Pt2Mg (space group Fd-3m) | LDA | heat of formation: -0.5 eV atom⁻¹
Chevrel-phase Mo6YS8 (space group R-3) | r²SCAN | heat of formation: -1.1 eV atom⁻¹
Ru2DyCP (space group Cmcm) | r²SCAN | heat of formation: -0.8 eV atom⁻¹
Pd6As2Te (space group P-62m) | PBEsol | heat of formation: -0.3 eV atom⁻¹
Cs2KGaF6 (space group Fm-3m) | r²SCAN | heat of formation: -3.1 eV atom⁻¹
SrRa2TeO6 (space group Fm-3m) | r²SCAN | heat of formation: -2.5 eV atom⁻¹
HgIn2Se4 (mercury indium selenide) (space group I-42m) | r²SCAN | heat of formation: -0.6 eV atom⁻¹
Al8Re7MoSi8H (space group Pm), treated as non-magnetic | r²SCAN | heat of formation: -0.4 eV atom⁻¹
Pd8P (space group P4/nmm) | r²SCAN | heat of formation: -0.2 eV atom⁻¹
Ti2ZrGe (space group Cmcm) | r²SCAN | heat of formation: -0.6 eV atom⁻¹
Nb3Mg2Y2B12 (space group R-3m) | r²SCAN | heat of formation: -0.6 eV atom⁻¹
EuNiGe2 (space group Cmcm) | r²SCAN | heat of formation: -0.7 eV atom⁻¹
orthorhombic Ag2SO4 (space group Fddd) | r²SCAN+D4 | heat of formation: -1.0 eV atom⁻¹ [measured: formation enthalpy -717.1 kJ/mol, or -1.062 eV/atom (orthorhombic, 298 K)]
Ti3N2S (space group P4/nmm) | r²SCAN | heat of formation: -1.7 eV atom⁻¹
Al2CuPt4Co (space group Amm2) | PBEsol | heat of formation: -0.6 eV atom⁻¹
ThTe (thorium monotelluride) (space group Pm-3m) | r²SCAN | heat of formation: -1.2 eV atom⁻¹